Q: What does PBE give for the (0001) surface of AuBaSi in P6̄m2, hexagonal?
A: The surface energy per unit area is 0.77 J m-2.

Q: What does r2SCAN give for the (110) surface of Pd2ZrIn in Fm-3m?
A: The surface energy per unit area is 1.43 J m-2.

Task: estimate the r2SCAN+rVV10 result for the (110) surface of IrB₂ in C2/m, monoclinic.
Answer: surface energy per unit area 1.63 J m-2

Task: estimate the r2SCAN+rVV10 result for the (130) surface of PtLaH in Cmcm, orthorhombic.
Answer: surface energy per unit area 1.08 J m-2

Task: estimate the r2SCAN result for the (201̄) surface of brannerite-type V₂MgO₆.
Answer: surface energy per unit area 0.82 J m-2

Task: estimate the r2SCAN+rVV10 result for the (213̄0) surface of CuBiTe₂ in P6₃mc, hexagonal.
Answer: surface energy per unit area 0.44 J m-2

Q: What does r2SCAN+rVV10 give for the (100) surface of BeK₂O₂ in P2₁/c, monoclinic?
A: The surface energy per unit area is 0.52 J m-2.

Task: estimate the r2SCAN result for the (021) surface of PtB in Cmcm, orthorhombic (remark: perhaps lowered by a distortion).
Answer: surface energy per unit area 0.60 J m-2